With r²SCAN+rVV10, we obtain for C₂₂H₂₀N₆O₁₀Zn (P1̄, no. 2) a mean Bader charge (Zn) of 1.40 e, a mean Bader charge (C) of 0.59 e, a mean Bader charge (O) of -1.25 e, a mean Bader charge (N) of -1.33 e and a mean Bader charge (H) of 0.31 e.

With r²SCAN+rVV10, we obtain for SrGdCuTe2Se (Cmcm) a mean Bader charge (Sr) of 1.50 e, a mean Bader charge (Gd) of 1.76 e, a mean Bader charge (Cu) of 0.22 e, a mean Bader charge (Te) of -1.13 e and a mean Bader charge (Se) of -1.21 e.

With r2SCAN, we obtain for Au₆ZnSn (C2/m, no. 12) a mean Bader charge (Au) of -0.26 e, a mean Bader charge (Zn) of 0.67 e and a mean Bader charge (Sn) of 0.87 e.

Calculations on Cs3NaAg2H6 (P-3m1) with r2SCAN yield a mean Bader charge (Cs) of 0.77 e, a mean Bader charge (Na) of 0.85 e, a mean Bader charge (Ag) of -0.01 e and a mean Bader charge (H) of -0.53 e.

Calculations on SrAg₄Sn₂ (P4₂/mnm, no. 136) with r2SCAN yield a mean Bader charge (Sr) of 1.37 e, a mean Bader charge (Ag) of -0.22 e and a mean Bader charge (Sn) of -0.25 e.

With r2SCAN, we obtain for KIrF₆ (R3̄, no. 148) a mean Bader charge (K) of 0.93 e, a mean Bader charge (Ir) of 2.51 e and a mean Bader charge (F) of -0.57 e.

Calculations on La₃MnAlSe₇ (P6₃, no. 173) with r²SCAN+rVV10 yield a mean Bader charge (La) of 1.87 e, a mean Bader charge (Mn) of 1.11 e, a mean Bader charge (Al) of 2.24 e and a mean Bader charge (Se) of -1.28 e.

With r2SCAN, we obtain for Y₄ScS₄ (I4/m, no. 87) a mean Bader charge (Y) of 1.49 e, a mean Bader charge (Sc) of 1.16 e and a mean Bader charge (S) of -1.78 e.

With r2SCAN, we obtain for Co₃Ni (Pmmn, no. 59) a mean Bader charge (Co) of 0.07 e and a mean Bader charge (Ni) of -0.20 e.

Calculations on Li₂BaCu₂P₂ (R3̄m, no. 166) with r2SCAN yield a mean Bader charge (Li) of 0.86 e, a mean Bader charge (Ba) of 1.28 e, a mean Bader charge (Cu) of -0.06 e and a mean Bader charge (P) of -1.44 e.

With r2SCAN, we obtain for Nb₂Co₂AlSb (I4̄2d, no. 122) a mean Bader charge (Nb) of 1.10 e, a mean Bader charge (Co) of -1.71 e, a mean Bader charge (Al) of 1.58 e and a mean Bader charge (Sb) of -0.36 e.

Calculations on C₉H₁₆O₄ (C2/c, no. 15) with r²SCAN+rVV10 yield a mean Bader charge (C) of 0.39 e, a mean Bader charge (H) of 0.09 e and a mean Bader charge (O) of -1.25 e.

Calculations on Hf₅NiRu₄ (P4/mmm, no. 123) with r2SCAN yield a mean Bader charge (Hf) of 1.54 e, a mean Bader charge (Ni) of -1.31 e and a mean Bader charge (Ru) of -1.60 e.

With r2SCAN, we obtain for YAgTe₂O₈ (I4̄, no. 82) a mean Bader charge (Ag) of 0.81 e, a mean Bader charge (Y) of 2.36 e, a mean Bader charge (Te) of 3.22 e and a mean Bader charge (O) of -1.20 e.

With r²SCAN+rVV10, we obtain for Cs4AcO4 (C2/m) a mean Bader charge (Cs) of 0.77 e, a mean Bader charge (Ac) of 2.20 e and a mean Bader charge (O) of -1.32 e.

Calculations on Pd6Sn2Se (P-62m) with r2SCAN yield a mean Bader charge (Pd) of -0.21 e, a mean Bader charge (Sn) of 0.73 e and a mean Bader charge (Se) of -0.21 e.